ordered HgSe0.75S0.25 (P-43m) / PET-OMat-S+D3(BJ) (machine-learned potential) / volume: 28.6 Å³/atom
RuCo2NiSi8 (P4/mmm), at 4 GPa / GGA-PBEsol / density of states within about 0.4 eV of the Fermi level: 0.344 states/eV per atom
ordered In0.5Ga0.5Sb (P3m1), -1% biaxial strain in the (0001) plane / PET-OMat-S (machine-learned potential) / energy relative to the unstrained cell: 1.833 meV/atom / mean in-plane stress, positive in tension: -0.895 GPa
WTiC (R3m) / optB88-vdW / volume: 12.7 Å³/atom